Computed values

Compound, Space group, Method, Hole effective mass along b [m_0], Hole effective mass at 4° from the a axis [m_0]
C9H7BrCl3N3, P2_1, r²SCAN+rVV10, 2.3, 37